Simulation summary

Task: estimate the r²SCAN+D4 result for CdZn3O4 in P-4m2.
Answer: volume 12.7 Å³/atom

Q: What does DFT (PBEsol) give for LaPtGa3 in I4mm?
A: The density of states within about 0.2 eV of the Fermi level is 0.454 states/eV per atom, the shear modulus (Hill average) is 38.30 GPa, the Young's modulus (Hill average) is 101.8 GPa, the elastic constant C11 is 140.5 GPa, the elastic constant C12 is 65.62 GPa and the elastic constant C13 is 84.11 GPa.

Task: estimate the MACE-MPA-0 (machine-learned potential) result for BaCu4P2 in R-3m.
Answer: volume 17.0 Å³/atom

Q: What does MGGAC give for PbTiF6 in Fm-3m (under uniaxial strain of +3% in the [001] direction)?
A: The computed smallest direct gap is 4.277 eV.

Task: estimate the GAM result for CsCdCl2Br in P4/mmm.
Answer: volume 33.0 Å³/atom

Task: estimate the EAM (force field) result for MoW3 in Immm (+2% biaxial strain in the (010) plane).
Answer: volume 16.3 Å³/atom

Q: What does HSE06 hybrid DFT give for ZnGa2SiAsP3 in Cm?
A: The density is 4.089 g/cm³, the mean distance to the nearest neighbour is 2.312 Å, the lattice constant a is 7.766 Å, the lattice constant b is 7.761 Å, the lattice constant c is 6.638 Å and the β of the conventional cell is 125.6 °.

Task: estimate the DFT-LDA result for TiMnSb in P4/nmm (remark: doubtful: it includes the strain energy of another functional's geometry).
Answer: energy of formation -0.36 eV/atom